Calculated properties

crystal  symmetry  functional  frequency of the highest polar LO mode [1/cm]
tetragonal europium hydride chloride  #129  r²SCAN and HSE06  1050
rhombohedral strontium dysprosium rhodium oxide (Sr3DyRhO6)  #167  r²SCAN  598
tetragonal Na5Dy4Si4O16F  #82  r²SCAN  1039
tetragonal ordered In0.5Ga0.5N  #122  r²SCAN  670